Computed values

| Formula | Symmetry | Functional | Volume [Å³/atom] |
|---|---|---|---|
| Ga5InAs6 | Cm | DFT (PBEsol) | 23.8 |
| Al12Mo2WTi | P-1 | DFT (PBE) | 15.3 |